Simulation summary

crystal, method, remark, result
non-crystalline Al₀.₇₅Mg₀.₁₉La₀.₀₆O₁.₄₁, r2SCAN+rVV10, a learned potential made the glass, average Z*(Al) 2.69 e; average Z*(La) 3.86 e; average Z*(Mg) 2.03 e; average Z*(O) -1.89 e
"non-crystalline silicon-carbon-hydrogen (38 at.% Si, 27 at.% C and 35 at.% H, ρ = 2.136 g/cm³)", r2SCAN+rVV10, a learned potential made the glass; the alloy has partly unmixed, average Z*(C) -2.40 e; average Z*(H) -0.48 e; average Z*(Si) 2.14 e
non-crystalline Nb₀.₅₄Hf₀.₄₆O₂.₂₇, r2SCAN+rVV10, a learned potential made the glass, average Z*(Hf) 5.24 e; average Z*(Nb) 5.86 e; average Z*(O) -2.45 e
amorphous Ti61Nb39 oxide, r2SCAN+rVV10, a learned potential made the glass, average Z*(Nb) 6.44 e; average Z*(O) -2.62 e; average Z*(Ti) 5.29 e
non-crystalline In₀.₅Ge₀.₃Si₀.₂O₁.₇₅, r2SCAN+rVV10, a learned potential made the glass, average Z*(Ge) 3.40 e; average Z*(In) 3.27 e; average Z*(O) -1.90 e; average Z*(Si) 3.32 e
non-crystalline Si₀.₇₁Ba₀.₂₉O₁.₇₁, r2SCAN+rVV10, a learned potential made the glass, average Z*(Ba) 2.60 e; average Z*(O) -1.75 e; average Z*(Si) 3.15 e
non-crystalline Ta₀.₆₃Si₀.₂₄La₀.₁₃O₂.₂₅, r2SCAN+rVV10, a learned potential made the glass, average Z*(La) 4.40 e; average Z*(O) -2.29 e; average Z*(Si) 3.69 e; average Z*(Ta) 5.89 e
"non-crystalline hafnium lanthanum aluminum oxynitride (La/(Hf+La+Al) = 0.23, Al/(Hf+La+Al) = 0.07, N/(N+O) = 0.43)", r2SCAN+rVV10, a learned potential made the glass, average Z*(Al) 2.81 e; average Z*(Hf) 4.66 e; average Z*(La) 4.24 e; average Z*(N) -3.23 e; average Z*(O) -2.67 e
non-crystalline Hf₀.₈Ti₀.₂Ox, r2SCAN+rVV10, a learned potential made the glass, average Z*(Hf) 5.12 e; average Z*(O) -2.53 e; average Z*(Ti) 4.76 e
non-crystalline Se₀.₄Sb₀.₃₉Te₀.₂₁, r2SCAN+rVV10, a learned potential made the glass, average Z*(Sb) 3.56 e; average Z*(Se) -2.47 e; average Z*(Te) -1.91 e
non-crystalline Al₀.₅₄Y₀.₃₁Si₀.₁₅O₁.₅₇, r2SCAN+rVV10, a learned potential made the glass, average Z*(Al) 2.74 e; average Z*(O) -1.95 e; average Z*(Si) 3.16 e; average Z*(Y) 3.62 e
"non-crystalline hafnium aluminum oxynitride (Al/(Hf+Al) = 0.49, N/(N+O) = 0.14)", r2SCAN+rVV10, a learned potential made the glass, average Z*(Al) 2.96 e; average Z*(Hf) 4.70 e; average Z*(N) -2.76 e; average Z*(O) -2.28 e
non-crystalline Ge₀.₄S₀.₃₂Se₀.₂₈, r2SCAN+rVV10, a learned potential made the glass, average Z*(Ge) 2.41 e; average Z*(S) -1.74 e; average Z*(Se) -1.48 e
amorphous Si69Mg31 oxynitride with 50% N, r2SCAN+rVV10, a learned potential made the glass, average Z*(Mg) 2.06 e; average Z*(N) -2.23 e; average Z*(O) -1.90 e; average Z*(Si) 3.12 e
non-crystalline Nb₀.₅₁Ta₀.₁₇Ti₀.₁₂Te₀.₂O₂.₃₄, r2SCAN+rVV10, a learned potential made the glass, average Z*(Nb) 6.33 e; average Z*(O) -2.50 e; average Z*(Ta) 6.46 e; average Z*(Te) 4.55 e; average Z*(Ti) 5.00 e
non-crystalline As₀.₃Te₀.₂₆Ge₀.₂₄S₀.₂, r2SCAN+rVV10, a learned potential made the glass, average Z*(As) 0.34 e; average Z*(Ge) 2.20 e; average Z*(S) -1.95 e; average Z*(Te) -0.95 e
amorphous Zr40Hf39Al21 oxynitride with 7% N, r2SCAN+rVV10, a learned potential made the glass, average Z*(Al) 2.99 e; average Z*(Hf) 4.94 e; average Z*(N) -3.08 e; average Z*(O) -2.46 e; average Z*(Zr) 5.03 e
non-crystalline Se₀.₄₇Sb₀.₃₁Ge₀.₂₂, r2SCAN+rVV10, a learned potential made the glass, average Z*(Ge) 2.17 e; average Z*(Sb) 1.63 e; average Z*(Se) -2.02 e
"non-crystalline aluminum zirconium silicon oxynitride (Zr/(Al+Zr+Si) = 0.24, Si/(Al+Zr+Si) = 0.06, N/(N+O) = 0.5)", r2SCAN+rVV10, a learned potential made the glass, average Z*(Al) 2.75 e; average Z*(N) -2.63 e; average Z*(O) -2.27 e; average Z*(Si) 3.16 e; average Z*(Zr) 4.58 e
amorphous Zr47Al31Hf11Y11 oxynitride with 12% N, r2SCAN+rVV10, a learned potential made the glass, average Z*(Al) 2.93 e; average Z*(Hf) 4.74 e; average Z*(N) -2.94 e; average Z*(O) -2.40 e; average Z*(Y) 3.91 e; average Z*(Zr) 4.89 e
non-crystalline Al₀.₅₃Hf₀.₂₉Si₀.₁₈O₁.₇₃, r2SCAN+rVV10, a learned potential made the glass, average Z*(Al) 2.89 e; average Z*(Hf) 4.58 e; average Z*(O) -1.99 e; average Z*(Si) 3.35 e
non-crystalline Si₀.₅Al₀.₂₅Ti₀.₂₅O₁.₈₈, r2SCAN+rVV10, a learned potential made the glass, average Z*(Al) 2.83 e; average Z*(O) -1.84 e; average Z*(Si) 3.44 e; average Z*(Ti) 3.97 e
non-crystalline Pb₀.₄Bi₀.₃₅Ga₀.₂₅O₁.₃, r2SCAN+rVV10, a learned potential made the glass, average Z*(Bi) 3.69 e; average Z*(Ga) 2.97 e; average Z*(O) -2.42 e; average Z*(Pb) 2.81 e
non-crystalline Si₀.₅Ba₀.₃₃Ti₀.₁₇O₁.₆₇, r2SCAN+rVV10, a learned potential made the glass, average Z*(Ba) 2.70 e; average Z*(O) -1.90 e; average Z*(Si) 3.24 e; average Z*(Ti) 3.93 e